Calculations on orthorhombic AsC2Mo6P (Amm2) with r²SCAN (remark: doubtful: the cell and its end members may not have kept one structure) yield an enthalpy of mixing ΔH_mix from the Cmcm end members Mo3CAs and Mo3CP of 7.915 meV/atom.